Relaxed structures from a DFT study of these cases, among others:
- the reaction O(surface) + 2 HF(g) → 2 F(surface) + H2O(g) on a rearranged form of bare β-Ga2O3(010), after replacing 0.7 O per nm² by 2 F each
- the reaction O(surface) + F2(g) → 2 F(surface) + 1/2 O2(g) on a rearranged form of bare β-Ga2O3(010), after replacing 0.7 O per nm² by 2 F each
- the reaction O(surface) + 2 HF(g) → 2 F(surface) + H2O(g) on a rearranged form of bare β-Ga2O3(010), after replacing 2.9 O per nm² by 2 F each
- the reaction O(surface) + F2(g) → 2 F(surface) + 1/2 O2(g) on a rearranged form of bare β-Ga2O3(010), after replacing 2.9 O per nm² by 2 F each
- the removal of one surface atom as GaF3(g) on a rearranged form of bare β-Ga2O3(010), after replacing 2.9 O per nm² by 2 F each
- the reaction O(surface) + 2 HF(g) → 2 F(surface) + H2O(g) on a rearranged form of bare β-Ga2O3(010), after replacing 5.1 O per nm² by 2 F each
- the reaction O(surface) + F2(g) → 2 F(surface) + 1/2 O2(g) on a rearranged form of bare β-Ga2O3(010), after replacing 5.1 O per nm² by 2 F each
- the removal of one surface atom as GaF3(g) on a rearranged form of bare β-Ga2O3(010), after replacing 5.1 O per nm² by 2 F each

They can include metastable forms and reference structures, such as a clean host or a free molecule. Learned potentials proposed many of the starting structures, and made any amorphous part.

The surface at one coverage (F2Ga48O71), relaxed in r2SCAN+rVV10 with the first 40 atoms held:
121
Lattice="11.595 0 0 -2.9132 11.8541 0 0 0 27" pbc="T T F"
O 1.456 0.069 2.014
O 7.253 0.069 2.014
O 1.499 3.641 2.036
O 7.296 3.641 2.036
O 4.134 3.983 2
O 9.931 3.983 2
O -1.263 7.878 2.001
O 4.535 7.878 2.001
O 1.372 8.219 2.036
O 7.17 8.219 2.036
O 1.416 11.791 2.014
O 7.213 11.791 2.014
Ga 1.415 1.8 2.404
Ga 7.213 1.8 2.404
Ga -0.049 4.481 2.366
Ga 5.748 4.481 2.366
Ga 2.92 7.38 2.366
Ga 8.718 7.38 2.366
Ga 1.456 10.06 2.404
Ga 7.253 10.06 2.404
Ga 4.34 0.983 3.488
Ga 10.137 0.983 3.488
Ga 3.006 4.064 3.47
Ga 8.803 4.064 3.47
Ga -0.135 7.796 3.471
Ga 5.663 7.796 3.471
Ga -1.469 10.877 3.488
Ga 4.329 10.877 3.488
O 0.099 5.854 3.574
O 5.896 5.854 3.574
O 2.772 6.006 3.574
O 8.57 6.006 3.574
O 0.068 2.008 3.723
O 5.866 2.008 3.723
O 2.818 2.07 3.684
O 8.616 2.07 3.684
O 0.053 9.79 3.684
O 5.85 9.79 3.684
O 2.803 9.852 3.722
O 8.6 9.852 3.722
O 4.308 0.038 5.118
O 10.112 0.009 5.091
O 1.566 3.895 5.141
O 7.377 3.893 5.119
O 4.167 4.077 5.072
O 9.939 4.131 5.131
O -1.335 7.772 5.054
O 4.474 7.772 5.065
O 1.287 7.976 5.134
O 7.082 7.957 5.12
O -1.441 11.827 5.12
O 4.38 11.845 5.106
Ga 1.373 1.904 5.227
Ga 7.163 1.921 5.185
Ga 0 4.903 5.189
Ga 5.802 4.893 5.174
Ga 2.848 6.932 5.196
Ga 8.635 6.921 5.205
Ga 7.315 9.941 5.172
Ga 1.523 9.975 5.179
Ga 10.174 1.031 6.614
O 2.767 2.066 6.627
O 8.632 2.069 6.624
Ga 3.034 4.032 6.632
Ga -0.191 7.822 6.553
Ga 5.619 7.777 6.598
O 0.101 9.8 6.611
O 5.873 9.793 6.582
O 8.555 9.853 6.647
Ga 4.321 10.833 6.646
Ga 4.344 1.095 6.651
O 5.968 1.925 6.675
O 0.13 1.972 6.687
Ga 8.799 4.099 6.717
O 0.074 5.94 6.701
O 5.847 5.888 6.689
O 2.832 5.951 6.729
O 2.756 9.9 6.655
Ga -1.484 10.819 6.666
O 8.659 6.012 6.795
Ga 7.24 9.916 8.002
Ga 1.482 9.979 8.033
Ga 7.295 1.929 8.05
O 4.289 3.823 8.091
O 7.375 3.795 8.118
O 4.431 8.014 8.105
O -1.335 8.06 8.107
O 7.212 11.807 8.099
O 4.363 0.023 8.161
O 7.253 0.004 8.197
Ga 1.223 1.908 8.246
O 10.115 3.986 8.184
Ga 5.852 4.833 8.242
O 7.083 8.038 8.174
O -1.477 11.826 8.202
O 1.585 3.817 8.263
Ga 0.125 4.955 8.262
Ga 2.929 6.958 8.304
Ga 8.674 7.061 8.337
O 1.409 8.081 8.288
Ga 2.916 0.026 9.34
Ga 5.814 11.746 9.341
Ga -0.09 8.102 9.534
O 2.577 1.826 9.641
F -0.235 2.006 9.571
Ga 3.154 3.756 9.637
O 5.822 6.002 9.588
O -0.01 6.136 9.635
Ga 5.634 7.979 9.626
O 0.382 10.037 9.632
O 6.212 9.974 9.639
O 8.482 1.714 9.662
O 2.865 5.79 9.654
Ga 9.773 3.048 9.78
O 8.592 6.493 10.01
Ga 10.085 5.84 10.695
Ga 4.379 5.887 10.84
O 4.674 7.665 11.145
O 4.099 4.113 11.152
O 10.041 4.118 11.182
F -0.845 7.78 11.219

The surface at one coverage (F2Ga48O71), relaxed in r2SCAN+rVV10 with the first 40 atoms held:
121
Lattice="11.595 0 0 -2.9132 11.8541 0 0 0 27" pbc="T T F"
O 1.456 0.069 2.014
O 7.253 0.069 2.014
O 1.499 3.641 2.036
O 7.296 3.641 2.036
O 4.134 3.983 2
O 9.931 3.983 2
O -1.263 7.878 2.001
O 4.535 7.878 2.001
O 1.372 8.219 2.036
O 7.17 8.219 2.036
O 1.416 11.791 2.014
O 7.213 11.791 2.014
Ga 1.415 1.8 2.404
Ga 7.213 1.8 2.404
Ga -0.049 4.481 2.366
Ga 5.748 4.481 2.366
Ga 2.92 7.38 2.366
Ga 8.718 7.38 2.366
Ga 1.456 10.06 2.404
Ga 7.253 10.06 2.404
Ga 4.34 0.983 3.488
Ga 10.137 0.983 3.488
Ga 3.006 4.064 3.47
Ga 8.803 4.064 3.47
Ga -0.135 7.796 3.471
Ga 5.663 7.796 3.471
Ga -1.469 10.877 3.488
Ga 4.329 10.877 3.488
O 0.099 5.854 3.574
O 5.896 5.854 3.574
O 2.772 6.006 3.574
O 8.57 6.006 3.574
O 0.068 2.008 3.723
O 5.866 2.008 3.723
O 2.818 2.07 3.684
O 8.616 2.07 3.684
O 0.053 9.79 3.684
O 5.85 9.79 3.684
O 2.803 9.852 3.722
O 8.6 9.852 3.722
O 4.454 7.774 5.047
O 4.307 0.003 5.087
O 10.12 0.022 5.109
O 1.582 3.9 5.111
O 7.356 3.902 5.135
O 4.135 4.143 5.143
O 9.969 4.109 5.059
O -1.336 7.762 5.071
O 1.279 7.956 5.119
O 7.082 7.97 5.148
O -1.421 11.845 5.106
O 4.358 11.821 5.126
Ga 1.368 1.927 5.191
Ga 0.017 4.898 5.168
Ga 5.792 4.909 5.193
Ga 2.831 6.918 5.202
Ga 8.638 6.917 5.203
Ga 1.519 9.94 5.169
Ga 7.326 9.968 5.185
Ga 7.175 1.895 5.263
Ga 5.586 7.829 6.543
Ga 4.366 1.045 6.596
Ga 10.155 1.097 6.626
O 2.827 2.077 6.622
O 8.623 2.09 6.555
Ga 8.816 4.001 6.582
Ga -0.194 7.782 6.595
O 0.058 9.773 6.58
O 2.762 9.849 6.65
O 5.903 9.798 6.624
Ga -1.482 10.841 6.647
O 0.179 1.934 6.68
O 5.926 1.963 6.706
Ga 3.008 4.101 6.743
O 0.041 5.897 6.687
O 8.619 5.93 6.747
O 5.868 5.95 6.707
O 8.556 9.881 6.67
Ga 4.316 10.835 6.684
O 2.853 6.029 6.804
Ga 1.435 9.931 7.985
Ga 7.285 9.985 8.049
O 10.173 0.04 8.148
Ga 1.502 1.928 8.068
O 1.559 3.805 8.094
O 10.079 3.847 8.099
O -1.374 7.949 8.144
O 4.475 8.073 8.103
O 1.387 11.799 8.063
O 7.321 3.799 8.244
O 4.265 4.005 8.222
Ga 0.065 4.837 8.215
O 1.265 8.044 8.172
O -1.451 11.845 8.194
O 4.318 11.848 8.215
Ga 5.854 4.949 8.265
Ga 8.695 6.923 8.314
Ga 2.881 7.094 8.328
O 7.233 8.078 8.372
Ga 6.718 1.872 8.471
Ga 8.722 0.073 9.307
Ga 0.034 11.789 9.348
Ga 8.828 3.716 9.476
O 0.042 5.958 9.621
Ga -0.128 8.058 9.617
Ga 5.692 8.12 9.558
O 0.414 9.989 9.635
O 6.179 10.073 9.623
O 2.602 1.725 9.685
O 8.389 1.872 9.672
O 8.669 5.7 9.7
O 5.744 6.127 9.653
O 5.495 1.897 9.774
Ga 4.064 2.959 9.868
O 2.781 6.662 10.041
Ga 4.207 5.83 10.679
Ga -1.408 5.983 10.745
F 9.908 4.116 11.113
O -1.112 7.713 11.137
O 4.046 4.158 11.223
F 4.995 7.841 11.237

The surface at one coverage (F8Ga48O68), relaxed in r2SCAN+rVV10 with the first 40 atoms held:
124
Lattice="11.595 0 0 -2.9132 11.8541 0 0 0 27" pbc="T T F"
O 1.456 0.069 2.014
O 7.253 0.069 2.014
O 1.499 3.641 2.036
O 7.296 3.641 2.036
O 4.134 3.983 2
O 9.931 3.983 2
O -1.263 7.878 2.001
O 4.535 7.878 2.001
O 1.372 8.219 2.036
O 7.17 8.219 2.036
O 1.416 11.791 2.014
O 7.213 11.791 2.014
Ga 1.415 1.8 2.404
Ga 7.213 1.8 2.404
Ga -0.049 4.481 2.366
Ga 5.748 4.481 2.366
Ga 2.92 7.38 2.366
Ga 8.718 7.38 2.366
Ga 1.456 10.06 2.404
Ga 7.253 10.06 2.404
Ga 4.34 0.983 3.488
Ga 10.137 0.983 3.488
Ga 3.006 4.064 3.47
Ga 8.803 4.064 3.47
Ga -0.135 7.796 3.471
Ga 5.663 7.796 3.471
Ga -1.469 10.877 3.488
Ga 4.329 10.877 3.488
O 0.099 5.854 3.574
O 5.896 5.854 3.574
O 2.772 6.006 3.574
O 8.57 6.006 3.574
O 0.068 2.008 3.723
O 5.866 2.008 3.723
O 2.818 2.07 3.684
O 8.616 2.07 3.684
O 0.053 9.79 3.684
O 5.85 9.79 3.684
O 2.803 9.852 3.722
O 8.6 9.852 3.722
O 4.305 0.012 5.105
O 10.103 0.012 5.105
O 1.553 3.872 5.073
O 7.35 3.871 5.073
O 4.171 4.066 5.059
O 9.969 4.066 5.059
O -1.3 7.795 5.059
O 4.497 7.795 5.059
O 1.318 7.989 5.073
O 7.115 7.989 5.073
O -1.434 11.848 5.105
O 4.363 11.848 5.105
Ga 1.32 1.892 5.21
Ga 7.118 1.892 5.21
Ga -0.006 4.889 5.212
Ga 5.792 4.889 5.212
Ga 2.877 6.972 5.212
Ga 8.674 6.972 5.212
Ga 1.551 9.968 5.21
Ga 7.348 9.968 5.21
Ga 2.958 3.959 6.528
Ga 8.755 3.959 6.528
Ga -0.087 7.901 6.528
Ga 5.71 7.901 6.528
O 2.794 2.008 6.644
O 8.591 2.008 6.644
O 0.077 9.853 6.644
O 5.875 9.853 6.644
Ga 4.354 0.958 6.662
Ga 10.151 0.958 6.662
O 0.121 1.918 6.695
O 5.919 1.918 6.695
O -0.017 5.946 6.725
O 2.888 5.914 6.725
O 5.78 5.946 6.725
O 8.685 5.914 6.725
O 2.75 9.942 6.695
O 8.547 9.942 6.695
Ga -1.483 10.902 6.662
Ga 4.314 10.902 6.662
O 1.603 4.043 7.913
O 7.4 4.043 7.913
O 1.269 7.817 7.913
O 7.066 7.817 7.913
O 4.311 4.066 7.982
O 10.108 4.066 7.982
O -1.44 7.794 7.982
O 4.358 7.794 7.982
Ga 1.435 5.93 8.127
Ga 4.334 5.93 8.14
Ga 7.233 5.93 8.127
Ga 10.132 5.93 8.14
Ga 1.344 2.23 8.202
Ga 7.142 2.23 8.202
Ga 1.527 9.63 8.202
Ga 7.324 9.63 8.202
O 1.444 0.064 8.253
O 7.242 0.064 8.253
O 1.426 11.796 8.253
O 7.224 11.796 8.253
Ga 4.282 2.796 9.21
Ga 10.08 2.796 9.21
Ga -1.412 9.065 9.209
Ga 4.386 9.065 9.21
F -0.018 5.849 9.412
F 5.779 5.849 9.412
F 2.889 6.013 9.412
F 8.686 6.013 9.412
O 2.769 1.929 9.523
O 8.567 1.929 9.523
O 0.101 9.932 9.523
O 5.899 9.931 9.523
Ga 2.892 0.003 9.608
Ga 5.791 0.003 9.627
Ga 8.689 0.003 9.608
Ga 11.588 0.003 9.627
O 0.017 1.956 9.554
O 5.815 1.956 9.554
O 2.853 9.904 9.554
O 8.651 9.905 9.554
F 4.343 0.067 10.866
F 10.14 0.067 10.866
F -1.472 11.792 10.866
F 4.325 11.793 10.866

The surface at one coverage (F14Ga48O65), relaxed in r2SCAN+rVV10 with the first 40 atoms held:
127
Lattice="11.595 0 0 -2.9132 11.8541 0 0 0 27" pbc="T T F"
O 1.456 0.069 2.014
O 7.253 0.069 2.014
O 1.499 3.641 2.036
O 7.296 3.641 2.036
O 4.134 3.983 2
O 9.931 3.983 2
O -1.263 7.878 2.001
O 4.535 7.878 2.001
O 1.372 8.219 2.036
O 7.17 8.219 2.036
O 1.416 11.791 2.014
O 7.213 11.791 2.014
Ga 1.415 1.8 2.404
Ga 7.213 1.8 2.404
Ga -0.049 4.481 2.366
Ga 5.748 4.481 2.366
Ga 2.92 7.38 2.366
Ga 8.718 7.38 2.366
Ga 1.456 10.06 2.404
Ga 7.253 10.06 2.404
Ga 4.34 0.983 3.488
Ga 10.137 0.983 3.488
Ga 3.006 4.064 3.47
Ga 8.803 4.064 3.47
Ga -0.135 7.796 3.471
Ga 5.663 7.796 3.471
Ga -1.469 10.877 3.488
Ga 4.329 10.877 3.488
O 0.099 5.854 3.574
O 5.896 5.854 3.574
O 2.772 6.006 3.574
O 8.57 6.006 3.574
O 0.068 2.008 3.723
O 5.866 2.008 3.723
O 2.818 2.07 3.684
O 8.616 2.07 3.684
O 0.053 9.79 3.684
O 5.85 9.79 3.684
O 2.803 9.852 3.722
O 8.6 9.852 3.722
O 7.422 3.869 5.038
O 4.261 4.101 5.038
O 10.028 4.081 5.045
O -1.391 7.811 4.997
O 4.407 7.768 5.049
O 1.491 0.001 5.131
O 4.3 0.044 5.131
O 1.603 3.886 5.104
O 1.247 7.996 5.109
O 7.052 7.977 5.087
O 4.363 11.81 5.135
O 7.192 11.836 5.096
Ga 1.355 1.928 5.203
Ga 7.155 1.873 5.208
Ga 0.049 4.905 5.212
Ga 5.895 4.913 5.202
Ga 2.787 6.942 5.205
Ga 8.596 6.957 5.201
Ga 7.312 9.922 5.202
Ga 1.546 9.99 5.205
Ga 8.845 3.924 6.511
Ga -0.271 7.973 6.461
Ga 10.193 0.961 6.631
O 8.647 1.995 6.588
Ga 3.227 4.063 6.569
Ga 5.474 7.805 6.578
O 0.088 9.844 6.621
Ga 4.377 1.036 6.68
O 0.158 1.953 6.683
O 5.932 1.987 6.656
O 2.842 2.15 6.678
O 2.69 5.875 6.679
O 8.716 5.927 6.725
O -0.003 6.025 6.713
O 5.97 5.99 6.662
O 5.841 9.726 6.679
O 2.744 9.886 6.683
O 8.523 9.895 6.664
Ga -1.505 10.861 6.684
Ga 4.316 10.852 6.71
O 7.456 3.951 7.846
F 1.49 3.997 8.013
O 10.158 4.102 7.976
Ga 7.235 5.757 8.043
Ga 1.404 5.952 8.035
F 7.165 7.837 7.992
O -1.336 7.852 8.016
F 1.369 7.901 7.959
O 1.473 0.085 8.214
O 7.248 0.112 8.222
Ga 1.422 2.05 8.172
Ga 7.128 2.182 8.205
O 4.224 4.301 8.169
Ga 10.111 5.996 8.168
O 4.427 7.58 8.155
Ga 1.521 9.842 8.193
Ga 7.321 9.761 8.193
O 1.452 11.83 8.218
O 7.232 11.798 8.21
Ga 10.113 2.794 9.18
Ga 4.33 5.951 9.222
F 0.027 5.858 9.325
F 8.651 6.005 9.338
O 5.868 9.926 9.45
O 0.094 9.985 9.426
O 0.046 1.93 9.502
O 2.824 1.941 9.473
O 8.602 1.918 9.486
O 5.785 1.97 9.518
Ga 4.292 3.018 9.519
F 2.491 6.05 9.526
Ga 4.382 8.872 9.496
O 2.907 9.948 9.48
O 8.697 9.943 9.458
Ga 2.921 0.019 9.628
Ga 5.815 0.035 9.649
F 6.156 5.848 9.552
Ga -1.379 8.893 9.574
Ga 5.777 11.839 9.594
Ga -2.898 11.828 9.65
F 4.283 4.468 10.663
F 4.35 7.43 10.652
F 10.142 0.064 10.843
F 4.365 0.079 10.873
F -1.445 11.812 10.866
F 4.353 11.815 10.867
F -1.369 7.836 10.955

The surface at one coverage (F20Ga48O62), relaxed in r2SCAN+rVV10 with the first 40 atoms held:
130
Lattice="11.595 0 0 -2.9132 11.8541 0 0 0 27" pbc="T T F"
O 1.456 0.069 2.014
O 7.253 0.069 2.014
O 1.499 3.641 2.036
O 7.296 3.641 2.036
O 4.134 3.983 2
O 9.931 3.983 2
O -1.263 7.878 2.001
O 4.535 7.878 2.001
O 1.372 8.219 2.036
O 7.17 8.219 2.036
O 1.416 11.791 2.014
O 7.213 11.791 2.014
Ga 1.415 1.8 2.404
Ga 7.213 1.8 2.404
Ga -0.049 4.481 2.366
Ga 5.748 4.481 2.366
Ga 2.92 7.38 2.366
Ga 8.718 7.38 2.366
Ga 1.456 10.06 2.404
Ga 7.253 10.06 2.404
Ga 4.34 0.983 3.488
Ga 10.137 0.983 3.488
Ga 3.006 4.064 3.47
Ga 8.803 4.064 3.47
Ga -0.135 7.796 3.471
Ga 5.663 7.796 3.471
Ga -1.469 10.877 3.488
Ga 4.329 10.877 3.488
O 0.099 5.854 3.574
O 5.896 5.854 3.574
O 2.772 6.006 3.574
O 8.57 6.006 3.574
O 0.068 2.008 3.723
O 5.866 2.008 3.723
O 2.818 2.07 3.684
O 8.616 2.07 3.684
O 0.053 9.79 3.684
O 5.85 9.79 3.684
O 2.803 9.852 3.722
O 8.6 9.852 3.722
O 4.314 0.052 5.13
O 10.111 0.052 5.13
O 1.543 3.884 5.062
O 7.34 3.884 5.062
O 4.158 4.088 5.065
O 9.956 4.088 5.065
O -1.296 7.783 5.065
O 4.502 7.783 5.065
O 1.337 7.972 5.089
O 7.135 7.972 5.089
O -1.434 11.819 5.122
O 4.363 11.819 5.122
Ga 1.324 1.866 5.201
Ga 7.121 1.866 5.201
Ga -0.013 4.903 5.226
Ga 5.785 4.903 5.226
Ga 2.889 6.942 5.228
Ga 8.687 6.942 5.228
Ga 1.544 10.005 5.181
Ga 7.341 10.005 5.181
Ga 2.918 3.978 6.508
Ga 8.716 3.978 6.508
Ga -0.046 7.881 6.49
Ga 5.752 7.881 6.49
O 2.778 2.028 6.625
O 8.575 2.028 6.625
O 0.099 9.831 6.573
O 5.897 9.831 6.573
O 2.765 9.892 6.64
O 8.562 9.892 6.64
Ga 4.354 1.044 6.698
Ga 10.151 1.044 6.698
O 0.136 1.945 6.68
O 5.933 1.945 6.68
O -0.025 5.958 6.749
O 5.772 5.958 6.749
Ga -1.469 10.838 6.689
Ga 4.328 10.838 6.689
O 2.884 5.935 6.782
O 8.681 5.935 6.782
O 1.613 3.997 7.913
F 4.327 4.019 7.882
O 7.41 3.997 7.913
F 10.125 4.019 7.882
F -1.435 7.897 7.966
O 1.186 7.886 8.037
F 4.363 7.897 7.966
O 6.984 7.886 8.037
Ga 1.379 2.187 8.141
Ga 7.177 2.187 8.141
Ga 1.539 9.758 8.074
Ga 7.337 9.758 8.074
O 1.431 0.053 8.227
O 7.229 0.053 8.226
Ga 4.289 5.871 8.231
Ga 10.086 5.87 8.231
O 1.433 11.801 8.224
O 7.231 11.801 8.224
Ga 1.374 5.828 8.257
Ga 7.171 5.828 8.257
F 2.74 1.794 9.446
F 8.537 1.794 9.446
O 2.856 5.993 9.433
O 8.653 5.993 9.433
O -0.104 6.139 9.43
O 5.694 6.139 9.43
O 0.157 9.849 9.402
O 5.955 9.849 9.402
F 2.875 9.968 9.439
F 8.672 9.968 9.439
F 0.075 1.911 9.492
F 5.872 1.911 9.492
Ga 5.776 0.021 9.595
Ga 11.574 0.021 9.595
Ga -0.054 11.707 9.587
Ga 5.743 11.707 9.587
Ga -0.014 8.029 9.662
Ga 5.784 8.029 9.662
F 4.333 0.056 10.797
F 10.13 0.056 10.797
F -1.505 11.759 10.82
F 4.292 11.76 10.82
F -1.489 8.031 10.885
F 4.309 8.031 10.885
Ga 2.903 6.822 11.021
Ga 8.7 6.822 11.021
F 1.391 7.887 10.996
F 7.188 7.887 10.996
F 3.014 6.057 12.552
F 8.812 6.057 12.552

The surface at one coverage (F20Ga48O62), relaxed in r2SCAN+rVV10 with the first 40 atoms held:
130
Lattice="11.595 0 0 -2.9132 11.8541 0 0 0 27" pbc="T T F"
O 1.456 0.069 2.014
O 7.253 0.069 2.014
O 1.499 3.641 2.036
O 7.296 3.641 2.036
O 4.134 3.983 2
O 9.931 3.983 2
O -1.263 7.878 2.001
O 4.535 7.878 2.001
O 1.372 8.219 2.036
O 7.17 8.219 2.036
O 1.416 11.791 2.014
O 7.213 11.791 2.014
Ga 1.415 1.8 2.404
Ga 7.213 1.8 2.404
Ga -0.049 4.481 2.366
Ga 5.748 4.481 2.366
Ga 2.92 7.38 2.366
Ga 8.718 7.38 2.366
Ga 1.456 10.06 2.404
Ga 7.253 10.06 2.404
Ga 4.34 0.983 3.488
Ga 10.137 0.983 3.488
Ga 3.006 4.064 3.47
Ga 8.803 4.064 3.47
Ga -0.135 7.796 3.471
Ga 5.663 7.796 3.471
Ga -1.469 10.877 3.488
Ga 4.329 10.877 3.488
O 0.099 5.854 3.574
O 5.896 5.854 3.574
O 2.772 6.006 3.574
O 8.57 6.006 3.574
O 0.068 2.008 3.723
O 5.866 2.008 3.723
O 2.818 2.07 3.684
O 8.616 2.07 3.684
O 0.053 9.79 3.684
O 5.85 9.79 3.684
O 2.803 9.852 3.722
O 8.6 9.852 3.722
O -1.334 7.78 5.036
O 4.45 7.784 5.027
O 4.32 0.039 5.124
O 10.112 0.035 5.126
O 1.569 3.889 5.05
O 7.372 3.889 5.055
O 4.192 4.094 5.054
O 9.996 4.104 5.055
O 1.294 7.984 5.117
O 7.093 7.986 5.123
O -1.43 11.819 5.119
O 4.376 11.821 5.118
Ga 1.339 1.875 5.192
Ga 7.14 1.873 5.19
Ga 0.026 4.923 5.238
Ga 5.815 4.907 5.221
Ga 2.836 6.939 5.226
Ga 8.646 6.95 5.219
Ga 1.554 9.993 5.202
Ga 7.356 9.994 5.207
Ga 8.786 3.95 6.498
Ga 2.971 3.962 6.501
Ga -0.163 7.914 6.504
Ga 5.613 7.93 6.481
O 2.806 2.019 6.594
O 8.608 2.016 6.602
O 0.115 9.832 6.629
O 5.916 9.829 6.642
Ga 4.378 1.039 6.683
Ga 10.172 1.017 6.696
O 0.137 1.948 6.657
O 5.947 1.96 6.657
O 5.847 6.001 6.735
O 2.764 9.914 6.667
O 8.554 9.911 6.681
Ga -1.467 10.864 6.691
Ga 4.332 10.87 6.692
O 2.866 5.92 6.762
O 8.678 5.926 6.76
O 0.061 5.991 6.768
F 4.381 4.108 7.85
O 1.647 3.929 7.871
O 7.46 3.956 7.886
F 10.141 4.098 7.873
O 4.487 7.846 8
F 7.182 7.849 7.982
O -1.369 7.856 7.981
F 1.365 7.897 7.963
Ga 1.371 2.145 8.123
Ga 7.184 2.161 8.123
Ga 7.218 5.751 8.126
O 1.476 0.103 8.218
O 7.287 0.108 8.216
Ga -1.446 5.984 8.201
Ga 4.282 5.989 8.187
Ga 1.548 9.81 8.17
Ga 7.35 9.784 8.194
O 1.473 11.85 8.234
O 7.268 11.817 8.248
Ga 1.41 5.689 8.309
F 2.784 1.894 9.431
F 8.594 1.883 9.426
O -0.059 5.846 9.439
F 5.817 5.854 9.356
O 2.9 5.984 9.416
F 8.627 6.025 9.359
O 0.124 9.978 9.427
F 0.102 1.877 9.499
F 5.914 1.898 9.494
Ga -1.35 8.918 9.478
Ga 4.409 8.916 9.49
O 5.915 9.939 9.458
O 8.715 9.917 9.5
O 2.911 9.957 9.464
Ga 2.944 0.009 9.597
Ga -2.866 11.818 9.649
Ga 2.928 11.842 9.635
Ga 5.824 11.844 9.602
F 4.387 0.144 10.824
F 10.181 0.116 10.831
F -1.406 11.833 10.849
F 4.386 11.837 10.845
F -1.173 7.832 10.927
F 4.151 7.838 10.932
Ga -0.018 6.22 11.24
Ga 2.934 6.255 11.229
F 1.451 7.45 11.42
F 1.469 5.044 11.527
F -1.067 5.677 12.49
F 3.991 5.688 12.462

The surface at one coverage (F28Ga48O58), relaxed in r2SCAN+rVV10 with the first 40 atoms held:
134
Lattice="11.595 0 0 -2.9132 11.8541 0 0 0 27" pbc="T T F"
O 1.456 0.069 2.014
O 7.253 0.069 2.014
O 1.499 3.641 2.036
O 7.296 3.641 2.036
O 4.134 3.983 2
O 9.931 3.983 2
O -1.263 7.878 2.001
O 4.535 7.878 2.001
O 1.372 8.219 2.036
O 7.17 8.219 2.036
O 1.416 11.791 2.014
O 7.213 11.791 2.014
Ga 1.415 1.8 2.404
Ga 7.213 1.8 2.404
Ga -0.049 4.481 2.366
Ga 5.748 4.481 2.366
Ga 2.92 7.38 2.366
Ga 8.718 7.38 2.366
Ga 1.456 10.06 2.404
Ga 7.253 10.06 2.404
Ga 4.34 0.983 3.488
Ga 10.137 0.983 3.488
Ga 3.006 4.064 3.47
Ga 8.803 4.064 3.47
Ga -0.135 7.796 3.471
Ga 5.663 7.796 3.471
Ga -1.469 10.877 3.488
Ga 4.329 10.877 3.488
O 0.099 5.854 3.574
O 5.896 5.854 3.574
O 2.772 6.006 3.574
O 8.57 6.006 3.574
O 0.068 2.008 3.723
O 5.866 2.008 3.723
O 2.818 2.07 3.684
O 8.616 2.07 3.684
O 0.053 9.79 3.684
O 5.85 9.79 3.684
O 2.803 9.852 3.722
O 8.6 9.852 3.722
O 1.562 3.869 5.044
O 4.189 4.055 5.039
O 9.988 4.063 5.031
O 4.495 7.797 5.046
O 4.318 0.039 5.128
O 10.096 0.06 5.135
O 7.35 3.872 5.115
O -1.318 7.77 5.062
O 1.31 7.974 5.051
O 7.125 7.985 5.053
O -1.434 11.813 5.128
O 4.361 11.826 5.13
Ga 1.329 1.858 5.197
Ga 7.116 1.868 5.184
Ga 0.015 4.897 5.209
Ga 5.791 4.912 5.218
Ga 2.874 6.973 5.217
Ga 1.53 9.985 5.2
Ga 7.348 10.003 5.196
Ga 8.661 6.94 5.255
Ga 2.956 3.951 6.482
Ga 8.79 3.987 6.464
Ga -0.087 7.849 6.513
Ga 5.73 7.902 6.486
O 2.776 2.004 6.618
O 0.099 9.815 6.632
O 5.895 9.859 6.611
Ga 4.347 1.013 6.699
Ga 10.158 1.031 6.705
O 5.927 1.948 6.673
O 0.124 1.965 6.678
O 8.572 2.06 6.66
O -0.054 5.904 6.736
O 2.918 5.905 6.727
O 5.826 5.95 6.73
O 2.744 9.903 6.672
O 8.546 9.949 6.671
Ga -1.458 10.832 6.698
Ga 4.314 10.817 6.681
O 8.619 5.865 6.801
F 4.349 4.014 7.832
F 4.342 7.81 7.849
O 1.67 4.023 7.881
F 10.014 4.018 7.924
F -1.474 7.777 7.864
O 1.259 7.787 7.874
O 7.051 7.92 7.858
F 7.359 3.942 7.989
Ga 7.162 2.06 8.097
Ga 1.359 2.246 8.129
Ga 1.421 5.89 8.133
Ga 4.379 5.902 8.109
Ga 1.54 9.567 8.128
Ga 7.325 9.693 8.122
O 7.248 0.043 8.235
O 1.445 0.062 8.235
O 1.445 11.8 8.238
Ga 10.128 5.906 8.338
Ga 7.279 6.159 8.322
O 7.225 11.816 8.25
O 5.743 5.819 9.344
F 2.747 1.887 9.428
F 8.528 1.894 9.43
O 0.049 5.764 9.389
F 2.944 6.001 9.373
F 0.153 9.954 9.414
F 5.92 9.98 9.431
F 0.083 1.916 9.489
F 5.89 1.888 9.477
O 8.694 6.028 9.522
F 2.817 9.934 9.478
F 8.597 9.973 9.492
Ga -0.014 11.845 9.546
Ga 0.012 0.015 9.6
Ga 2.865 11.83 9.6
Ga 5.788 11.849 9.597
F 4.334 0.068 10.798
F 10.148 0.104 10.806
F -1.447 11.774 10.793
F 4.326 11.769 10.796
F -1.258 7.761 10.898
F 7.062 7.756 10.86
Ga 5.726 6.466 11.041
F 1.491 7.758 11.04
Ga 0.059 6.466 11.057
F 4.327 7.772 11.079
Ga 8.699 6.645 11.335
F -1.339 5.473 11.779
F 7.113 5.473 11.759
F 4.301 5.548 11.909
F 1.48 5.563 11.941
Ga 2.9 6.851 11.952
F 8.67 7.324 12.941
F 2.894 7.49 13.554
